DFT results

Within rev-vdW-DF2, CH3N(CH2)CH2 on η2-CuAl(001) with mixed Al/Cu termination (cell axes ordered b < c < a) is found to have a shortest interfacial C–Al bond, adsorbate C to surface Al of 2.05 Å, a shortest interfacial N–Al bond, adsorbate N to surface Al of 2.06 Å and a max. C-N bond length (adsorbate) of 1.52 Å.

Within rev-vdW-DF2, CHNH adspecies on the Al termination of Ni2Al3(10-11) is found to have a shortest interfacial C–Al bond, adsorbate C to surface Al of 2.00 Å, a shortest interfacial N–Al bond, adsorbate N to surface Al of 1.94 Å, an intramolecular C–H bond length of the adsorbed species of 1.10 Å, an intramolecular C–N bond length of the adsorbed species of 1.50 Å and an intramolecular N–H bond length of the adsorbed species of 1.03 Å.

Within rev-vdW-DF2, CCCHCCF2 adsorbed on θ-CuAl2(101) (Al/Cu-terminated) is found to have a shortest interfacial C–Al bond, adsorbate C to surface Al of 1.97 Å, a shortest interfacial C–Cu bond, adsorbate C to surface Cu of 2.20 Å, a maximum C-C bond length within the adsorbate of 1.47 Å, an intramolecular C–H bond length of the adsorbed species of 1.09 Å and an intramolecular C–F bond length of the adsorbed species of 1.33 Å.

Within rev-vdW-DF2, CHCHCH adsorbed on Al-terminated NiAl(100) is found to have a shortest interfacial C–Al bond, adsorbate C to surface Al of 2.06 Å, an intramolecular C–H bond length of the adsorbed species of 1.10 Å and a C–C bond length in the adsorbate of 1.42 Å.